Calculated properties

half-Heusler yttrium platinum bismuth, uniaxial strain ∥ [001]: -0.8% by GGA-PBEsol => calculated E_g 0.0 eV